7.6×10²⁰ cm⁻³ Ga-doped SiC (polytype 3C, F-43m, C-site dopant fraction 1.56%) (neutral dopants in a periodic supercell, undoped r2SCAN lattice parameters, without SOC) was studied in TASK on r2SCAN geometries (remark: not checked against measurements), where its CBM weight on Ga equals 1.6 % and its minority-spin CBM minus majority-spin CBM equals 0.008 eV.